DFT results

## Sr$_3$Pd$_2$P$_4$ [No. 12]
r²SCAN results
high-energy cut-off of the phonon spectrum: 47 meV

## HoRhGe$_2$ [No. 71]
r²SCAN results
high-energy cut-off of the phonon spectrum: 34 meV

## MoRhP [No. 62]
r²SCAN results
high-energy cut-off of the phonon spectrum: 57 meV

## In2BiTe [R-3m]
r²SCAN results
high-energy cut-off of the phonon spectrum: 14 meV

## TbOsGa$_3$ [No. 221]
r²SCAN results
high-energy cut-off of the phonon spectrum: 31 meV

## Rh$_2$Cu$_3$Zn$_3$ [No. 47]
r²SCAN results
high-energy cut-off of the phonon spectrum: 33 meV

## orthorhombic BeSiN2 [Pna21], electrons
PBEsol on HSE06 bands results
high-energy cut-off of the phonon spectrum: 137 meV

## LiN [No. 71]
r²SCAN results
high-energy cut-off of the phonon spectrum: 190 meV

## TiTaN [No. 156]
r²SCAN results
high-energy cut-off of the phonon spectrum: 73 meV

## ScNi$_4$Cd [No. 216]
r²SCAN results
high-energy cut-off of the phonon spectrum: 42 meV

## BaZn$_2$ [No. 15]
r²SCAN results
high-energy cut-off of the phonon spectrum: 17 meV

## YMg$_2$ZrAu$_4$ [No. 123]
r²SCAN results
high-energy cut-off of the phonon spectrum: 31 meV

## Sc$_6$SiSe$_5$ [No. 12]
r²SCAN results
high-energy cut-off of the phonon spectrum: 48 meV

## Dy2Al3Si2 [C2/m]
r²SCAN results
high-energy cut-off of the phonon spectrum: 51 meV

## NbW$_5$ [No. 65]
PBEsol+SOC results
high-energy cut-off of the phonon spectrum: 32 meV

## ScZnSn [No. 194]
PBEsol+SOC results
high-energy cut-off of the phonon spectrum: 30 meV

## InNi₂Nd [Pmma]
r²SCAN results
high-energy cut-off of the phonon spectrum: 31 meV

## Ti$_2$Si [No. 140]
r²SCAN results
high-energy cut-off of the phonon spectrum: 56 meV

## AgAlTe2 [I-42d], holes
PBEsol on HSE06 bands+SOC results
high-energy cut-off of the phonon spectrum: 41 meV

## Y$_3$Mg$_3$PdGe$_2$ [No. 189]
r²SCAN results
high-energy cut-off of the phonon spectrum: 38 meV

## Ti$_5$S$_4$ [No. 87]
r²SCAN results
high-energy cut-off of the phonon spectrum: 48 meV

## TiRh4Zn2Al [P4/mmm]
r²SCAN results
high-energy cut-off of the phonon spectrum: 41 meV

## BaCu$_8$As$_4$ [No. 87]
PBEsol results
high-energy cut-off of the phonon spectrum: 32 meV

## HoNiAl [No. 189]
r²SCAN results
high-energy cut-off of the phonon spectrum: 40 meV